First-principles data

one added water molecule (whole or as two hydroxyls) in amorphous InGaZnO4 (cooled at 3 K/ps), mean over sites beside voids | HSE06 hybrid DFT (remark: a learned potential made the glass; not checked against measurements, and a related check on crystals missed) | reaction energy for dissociation of the molecule into two hydroxyls -0.47 eV